Computed values

ωB97X-D3(BJ) predicts that the silyl-transfer reaction HfF4 + SiHCl3 → Hf(SiCl3)F3 + HF in the gas phase (remark: an atom bridges the metal and another atom in the product) has a change in entropy from reactants to products at 298 K and 1 bar of -1.4 J/(mol K) and a ZPE contribution to the enthalpy of reaction of -2.6 kJ/mol.

ωB97X-D3(BJ) predicts that the gas-phase reaction Sn(OH)Cl + H2O → Sn(OH)2 + HCl has a change in entropy from reactants to products at 298 K and 1 bar of -8.6 J/(mol K) and a ZPE contribution to the enthalpy of reaction of -6.5 kJ/mol.

ωB97X-D3(BJ) gives the gas-phase reaction MoH2Cl2 + H2 → MoH3Cl + HCl a change in entropy from reactants to products at 298 K and 1 bar of 16.1 J/(mol K) and a ZPE contribution to the enthalpy of reaction of 4.6 kJ/mol.

ωB97X-D3(BJ) gives the gas-phase reaction of MoCl4 with Cl2 giving the oxidative-addition product MoCl6 a change in entropy from reactants to products at 298 K and 1 bar of -180.0 J/(mol K) and a ZPE contribution to the enthalpy of reaction of 4.2 kJ/mol.

ωB97X-D3(BJ) predicts that the gas-phase reaction W((CH3)3CN)2(N(CH3)2)2 + CH3OH ⟶ W((CH3)3CNH)((CH3)3CN)(N(CH3)2)2(CH3O), an addition has a change in entropy from reactants to products at 298 K and 1 bar of -209.3 J/(mol K) and a ZPE contribution to the enthalpy of reaction of 15.3 kJ/mol.

ωB97X-D3(BJ) gives the gas-phase abstraction step Co(TMEDA)Cl2 + CH3 → Co(CH3N(CH2)CH2CH2N(CH3)CH3)Cl2 + CH4 (tmeda: tetramethylethylenediamine) (remark: spin-contaminated) a change in entropy from reactants to products at 298 K and 1 bar of -15.5 J/(mol K) and a ZPE contribution to the enthalpy of reaction of 7.6 kJ/mol.

ωB97X-D3(BJ) gives the gas-phase abstraction W((CH3)3CN)2(N(CH3)2)2 + CH3 → W(CH3C(CH2)(CH3)N)((CH3)3CN)(N(CH3)2)2 + CH4 a change in entropy from reactants to products at 298 K and 1 bar of 8.1 J/(mol K) and a ZPE contribution to the enthalpy of reaction of 1.0 kJ/mol.

ωB97X-D3(BJ) predicts that the gas-phase reaction Sn(CH3)I3 + HI → SnI4 + CH4 has a change in entropy from reactants to products at 298 K and 1 bar of -29.7 J/(mol K) and a ZPE contribution to the enthalpy of reaction of 9.5 kJ/mol.

ωB97X-D3(BJ) predicts that the gas-phase reaction Hf(MeCp)2(CH3)2 + SiF(OH)(OSiH3)2 → Hf(OSiF(OSiH3)2)(MeCp)(CH3)2 + MeCpH (second reactant: a molecular model of a silanol beside a fluoride; surface modeled: silica; MeCpH: 1-methylcyclopentadiene) has a change in entropy from reactants to products at 298 K and 1 bar of 19.6 J/(mol K) and a ZPE contribution to the enthalpy of reaction of -7.2 kJ/mol.

ωB97X-D3(BJ) gives the gas-phase protolysis AlF3 + CH3CH2OH → Al(CH3CH2O)F2 + HF a change in entropy from reactants to products at 298 K and 1 bar of -2.7 J/(mol K) and a ZPE contribution to the enthalpy of reaction of -6.0 kJ/mol.

ωB97X-D3(BJ) predicts that the gas-phase protolysis Ti(CH3)2Cp2 + HI → Ti(CH3)Cp2I + CH4 has a change in entropy from reactants to products at 298 K and 1 bar of -4.5 J/(mol K) and a ZPE contribution to the enthalpy of reaction of 13.8 kJ/mol.

ωB97X-D3(BJ) gives the gas-phase protolysis Pt(CH3)2CpI + HI → Pt(CH3)CpI2 + CH4 a change in entropy from reactants to products at 298 K and 1 bar of -12.5 J/(mol K) and a ZPE contribution to the enthalpy of reaction of 8.0 kJ/mol.